DFT results

* a-In-Zn-O (cation ratio In:Zn = 2:1), O atom (bonded to 2 In and 2 Zn; 3.16 Å from the defect) at an O vacancy (charge +2; the missing O was bonded to 1 In and 3 Zn; nearest metals Zn at 2.0 Å, Zn at 2.0 Å, Zn at 2.3 Å, In at 2.7 Å and In at 3.3 Å): r2SCAN (remark: not checked against measurements; a learned potential made the glass; without the cell's charged background, about 0.2 eV higher per unit of positive charge; with the core hole its sign may differ) ΔEB(O 1s, initial state) with respect to the pristine-film O average 0.14 eV, initial-state oxygen 1s core-electron binding energy minus that of the same atom without the defect -0.10 eV
* β-Si3N4(0001) (NH2: 6.0 nm⁻², NH: 6.0 nm⁻²), band of the symmetric N-H stretch of NH2 bonded to Hf (one mode per cell) at the reacting site after the step N-HfCl3* + NH3 → N-HfCl2(NH2)* + HCl (earlier: HfCl4 binds at N-H and loses Cl as HCl), 1.5 nm² cell: rev-vdW-DF2 (remark: not checked against measurements; the product may have lower forms) out-of-plane IR intensity per cell 0.7 km/mol
* monoclinic HfO2 (P21/c), Co on Hf's site, charge +1, spin 1, about C1 symmetry, nucleus: Hf with 7 O at 2.03 to 2.24 Å, 3.11 Å from the atom with the most spin: PBEsol on HSE06 geometries (remark: a lower, rearranged state exists; the ground state is unsure; another electronic state than HSE06's) Voronoi atomic spin population ρ -0.003 electrons
* dissociative electron attachment to gas-phase Cl2O yielding ClO⁻ + Cl: CCSD(T)//ωB97X-D3(BJ) (remark: not checked against measurements) 0 K thermochemical limit for the reaction -0.83 eV
* amorphous SiO2 with a surface OH density of 4.1 nm⁻², O atom (in C7H8OSi; bonded to C and Si; accepting an H bond from O) of the adsorbed product of the step O-H* + O-SiPh(OMe)2* → (O)2SiPh(OMe)* + MeOH (earlier: SiPh(OMe)3 binds at O-H and loses OMe as MeOH), coverage 0.69 per nm²: PBEsol ΔSCF on r2SCAN+rVV10 geometries (remark: not checked against measurements; one small patch, and a learned potential made the glass; the surface is metastable, as it has a lower form; the product may have lower forms) core-level O 1s binding-energy shift (relative to O bonded to C and Si in gaseous SiPh(OMe)3) 0.49 eV
* Zr on free-standing graphene with an O_4 divacancy (O substituting rim carbons), where it lands: r2SCAN+rVV10 (remark: this method missed its lab check) distance from the sheet's mid-plane 0.38 Å
* zinc-blende ZnSe (F-43m), Cu on Zn's site: r2SCAN with HSE06 band edges + a polaron self-interaction correction (remark: this method missed its lab check on levels) zero-phonon line (ZPL) for electron capture at q = 0 1.30 eV, reorganisation energy λ for electron capture by a centre of charge 0 0.21 eV, average phonon energy ⟨ħω⟩ for electron trapping at a defect of charge 0 22 meV, Huang–Rhys factor S (lower bound, electron capture, q = 0) 9.8, classical electron capture barrier for charge state 0 1.40 eV, spectral width of the emission at T = 300 K (e⁻ capture, initial q = 0) 0.25 eV
* bond-breaking step that turns adsorbed SiF2 into adsorbed SiF plus fluorine adatom on Ni/Si-terminated NiSi(111): harmonic transition-state theory on optB88-vdW//rev-vdW-DF2 (remark: the same calculation in rev-vdW-DF2 missed its lab check on barriers; the surface itself rearranges; no saddle, as the path falls straight to the products) log10 of the forward rate constant in s⁻¹ at 200 °C 7.3, log10 of the forward rate constant in s⁻¹ at 300 °C 8.2, log10 of the forward rate constant in s⁻¹ at 400 °C 8.8, log10 kb (s⁻¹ per site, unit coverages) at 300 °C 3.6, base-10 logarithm of the reactive sticking coefficient at 300 °C 0.0